First-principles data

BiLaO6Sn2 [R-3] (with the lattice vectors of LaSn2TaO6) was studied in LAK, where its mh* (harmonic average over directions) equals 1.406 m_0.